Calculated properties

- N(CH3)2 adsorbed on Si-terminated PtSi(011) (axes b < a < c): RPBE//rev-vdW-DF2 (remark: the same calculation in rev-vdW-DF2 missed its lab check) E_f [CH4(g)/NH3(g)/H2(g) reference] 1.41 eV
- CH3N(C)CHCO on Co(0001): RPBE//rev-vdW-DF2 (remark: the same calculation in rev-vdW-DF2 missed its lab check) ΔEf [CH4(g)/NH3(g)/H2O(g)/H2(g) reference] 7.10 eV
- Cl on O's site in amorphous In2O3, at an O site originally bonded to In at 2.12 Å, In at 2.15 Å, In at 2.17 Å, In at 2.47 Å, Fermi level at the conduction band minimum, against ½Cl2 and ½O2: HISS (remark: a learned potential made the glass; not checked against measurements; one site in one model) energy required to form the defect in charge state +1 1.44 eV
- AlBrI3/Al3Ti(110) (Al-terminated): RPBE//rev-vdW-DF2 (remark: the same calculation in rev-vdW-DF2 missed its lab check) formation energy ΔEf with respect to solid aluminum and gaseous HBr, HI and H2 -4.54 eV
- O vacancy near the interface of SiO2 on 4H-SiC, polar (0001)/(000-1) faces, 4.0 Å into the amorphous SiO2 from interface 1, the Si face, (0001), of 4H-SiC against SiO2, at a site bonded to 2 Si, Fermi level at the VBM of 4H-SiC, against O2 molecules: HSE06 (remark: one site in one model; not checked against measurements) formation energy of the +1 charge state 6.10 eV, formation energy of the 0 charge state 5.86 eV
- CH3N on the silicon-terminated IrSi(011) surface, Miller index referred to axes b < a < c: rev-vdW-DF2 (remark: this method missed its lab check) E_f [CH4(g)/NH3(g)/H2(g) reference] 1.19 eV
- RhH(CO)3 on Rh(111): RPBE//rev-vdW-DF2 (remark: the same calculation in rev-vdW-DF2 missed its lab check) formation energy ΔEf with respect to solid rhodium and gaseous CH4, H2O and H2 4.46 eV
- interstitial H near the interface of amorphous HfO2 on amorphous In3GaZn2O8, 0.6 Å into the amorphous HfO2 from interface 1, bonded to 1 O at charge +1, bonded to 2 Hf + 1 Zn at charge -1, Fermi level at the VBM of amorphous In3GaZn2O8, against H2 molecules: HISS (remark: one site in one model; not checked against measurements) formation energy of the +1 charge state -3.00 eV, formation energy of the 0 charge state 2.48 eV, formation energy of the -1 charge state 4.38 eV
- AlH3Cl on Mo(110): rev-vdW-DF2 (remark: this method missed its lab check; a bond is so stretched that an adsorbate may be little more than its pieces; some starts fell apart, so it may be short-lived) formation energy relative to Al(s), HCl(g) and H2(g) -3.45 eV
- N-doped amorphous Ga-Zn-O (one N_O, Ga:Zn = 1:2), O site, pre-defect bonds 1.83/1.85 Å to Ga and 1.99 Å to Zn, EF = EC, vs. ½N2 and ½O2: HISS (remark: a learned potential made the glass; not checked against measurements, and a related check on crystals missed; a single hole may be bound too weakly; one site in one model) energy required to form the defect in charge state 0 4.91 eV
- doubly H-occupied O vacancy in amorphous indium gallium zinc oxide (In:Ga:Zn = 3:2:1), mean over sites, EF = Ec, versus ½O2 and ½H2: HSE06 (remark: a learned potential made the glass; not checked against measurements) energy required to form the defect in charge state +2 2.43 eV, energy required to form the defect in charge state 0 3.91 eV
- CH3CNCH2 on Ni-terminated delta-Ni2Si(100) (axes b < a < c): optB88-vdW//rev-vdW-DF2 (remark: the same calculation in rev-vdW-DF2 missed its lab check) E_f [CH4(g)/NH3(g)/H2(g) reference] 3.19 eV
- cyclo[C(CH(CH3)2)CH2CH2CH(CH3)CH2CH2]* on Ru(10-11): r2SCAN+rVV10//rev-vdW-DF2 (remark: the same calculation in rev-vdW-DF2 missed its lab check) formation energy with CH4(g) and H2(g) as reference states 6.30 eV
- NH adsorbed on N-terminated ε-TaN(10-11): r2SCAN+rVV10//rev-vdW-DF2 (remark: the same calculation in rev-vdW-DF2 missed its lab check) formation energy with NH3(g) and H2(g) as reference states -1.71 eV
- molecular N2 trapped interstitially in an amorphous In/Ga/Zn oxide, In:Ga:Zn = 3:1:2, for EF at the CB minimum and a reservoir of N2 gas, at the edge of a void where it settles at charge 0 as undissociated N2, one N having zero metal coordination and its partner attached to In at 2.47 Å: r2SCAN (remark: a learned potential made the glass; not checked against measurements; without dispersion; one site in one model) energy required to form the defect in charge state 0 1.92 eV
- Ta(CH3)Cl/Al3Ta(110) (Al-terminated): RPBE//rev-vdW-DF2 (remark: the same calculation in rev-vdW-DF2 missed its lab check) formation energy ΔEf with respect to solid tantalum and gaseous CH4, HCl and H2 0.19 eV
- F on O's site in amorphous InGaZnO4 of low density (5.53 g/cm³), at an O site originally bonded to Ga at 1.81 Å, Zn at 1.92 Å, In at 2.13 Å, Fermi level at the conduction band minimum, against ½F2 and ½O2: HSE06 (relaxed in HSE06) (remark: a learned potential made the glass; not checked against measurements; one site in one model) energy required to form the defect in charge state +1 -0.33 eV, energy required to form the defect in charge state -1 0.20 eV
- CHCHCHCCH adsorbed on Si-terminated hexagonal MoSi2(10-11): optB88-vdW//rev-vdW-DF2 (remark: the same calculation in rev-vdW-DF2 missed its lab check) formation energy with CH4(g) and H2(g) as reference states 5.10 eV
- substitutional N at the O site in a-InGaZnO with In:Ga:Zn = 10:1:1, site: O, original coordination: 3 In (2.01, 2.12, 2.14 Å), Fermi level: CBM, reference states: ½N2 and ½O2: HSE06 (remark: a learned potential made the glass; not checked against measurements, and a related check on crystals missed; one site in one model) energy required to form the defect in charge state +1 5.23 eV, energy required to form the defect in charge state -1 4.41 eV
- amorphous indium gallium zinc oxide (In:Ga:Zn = 1:3:2 in atomic ratio) with interstitial oxygen, EF = E_CBM, μ_O = ½E(O2), peroxide site, bond lengths at q = 0: O(1)–Ga 1.89 Å, O(1)–In 2.13 Å, O(2)–Ga 1.93 Å, O(2)–In 2.55 Å: HSE06 (relaxed in HSE06) (remark: a learned potential made the glass; not checked against measurements, and a related check on crystals missed; one site in one model) energy required to form the defect in charge state 0 1.08 eV, energy required to form the defect in charge state -1 0.36 eV, energy required to form the defect in charge state -2 -1.39 eV
- one added water molecule (whole or as two hydroxyls) in amorphous In-Zn oxide (In:Zn = 1:5), mean over sites beside voids, Fermi level at the conduction band minimum, against water vapour: HSE06 (remark: a learned potential made the glass; not checked against measurements, and a related check on crystals missed; without dispersion) formation energy (charge 0, as two hydroxyls) -0.97 eV, formation energy (charge 0, as a whole molecule) -0.03 eV
- RuAl (Pm-3m), neutral Al vacancy (V_{Al}), chemical potentials bounded by the elemental phases or spontaneous vacancy formation, competing compounds not considered: RPBE on r2SCAN geometries (remark: not checked against measurements; the vacancy wasn't relaxed in its final electronic state; the vacancy reconstructs) formation energy under Ru-rich conditions 2.27 eV, formation energy under Al-rich conditions 3.54 eV
- SiClN(CH3)2 on the mixed nickel/silicon-terminated NiSi (111) surface: r2SCAN+rVV10//rev-vdW-DF2 (remark: the same calculation in rev-vdW-DF2 missed its lab check; the surface itself rearranges) ΔEf (references: CH4(g), NH3(g), SiH4(g), HCl(g), H2(g)) -1.01 eV
- interstitial O in amorphous In-Zn oxide (In:Zn = 1:3), at a site where it rests at charge 0 as a peroxide ion, with O bonded to Zn at 2.07 Å, In at 2.28 Å, In at 2.41 Å, and O bonded to Zn at 2.05 Å, Zn at 2.10 Å, In at 2.22 Å, Fermi level at the conduction band minimum, against ½O2: DD-PBE0 (remark: a learned potential made the glass; not checked against measurements, and a related check on crystals missed; a single hole may be bound too weakly; one site in one model) energy required to form the defect in charge state -1 -0.09 eV
- substitutional F at the O site in a-InGaZnO with In:Ga:Zn = 2:3:1, O site, pre-defect bonds 1.87/1.93 Å to Ga and 2.18 Å to In, EF = EC, vs. ½F2 and ½O2: HSE06 (relaxed in HSE06) (remark: a learned potential made the glass; not checked against measurements; one site in one model) energy required to form the defect in charge state +1 -0.81 eV, energy required to form the defect in charge state -1 1.73 eV
- BOC(CF3)(CHC(CF3)(O)) adsorbed on Ir(111): RPBE//rev-vdW-DF2 (remark: the same calculation in rev-vdW-DF2 missed its lab check) ΔEf (references: BH3(g), H2O(g), CH4(g), HF(g), H2(g)) 10.05 eV
- SiClCH3 on the Si-terminated (021) facet of TiSi2 in the C49 structure (axis convention a < c < b): optB88-vdW//rev-vdW-DF2 (remark: the same calculation in rev-vdW-DF2 missed its lab check) ΔEf [CH4(g)/SiH4(g)/HCl(g)/H2(g) reference] -1.33 eV
- atomic C adsorbate/Ti5Si3(0001) (mixed Si/Ti termination): rev-vdW-DF2 (remark: this method missed its lab check; the program warned about an electronic state) formation energy with CH4(g) and H2(g) as reference states 0.84 eV
- Mo(NH2)F4 bound to the (001) face of β-Mo2N terminated by both molybdenum and nitrogen: optB88-vdW//rev-vdW-DF2 (remark: the same calculation in rev-vdW-DF2 missed its lab check) formation energy ΔEf with respect to solid molybdenum and gaseous HF, NH3 and H2 -6.62 eV
- substitutional F at the O site in a-InGaZnO with In:Ga:Zn = 2:2:1, site: O, original coordination: 3 In (2.05, 2.07, 2.14 Å), Fermi level: CBM, reference states: ½F2 and ½O2: r2SCAN (remark: a learned potential made the glass; not checked against measurements; one site in one model) energy required to form the defect in charge state +1 -1.20 eV
- BI on Cu(111): r2SCAN+rVV10//rev-vdW-DF2 (remark: the same calculation in rev-vdW-DF2 missed its lab check) E_f [BH3(g)/HI(g)/H2(g) reference] -1.30 eV
- molecular O2 interstitial defect in amorphous InGaO (In/Ga = 2/1), at the edge of a void, where it stays an S = 1 O2 molecule at net charge 0, neither O attached to a metal, electron chemical potential at the CBM, O2 gas reservoir: HSE06 (remark: a learned potential made the glass; not checked against measurements, and a related check on crystals missed; without dispersion; one site in one model) energy required to form the defect in charge state 0 1.24 eV, energy required to form the defect in charge state -1 1.16 eV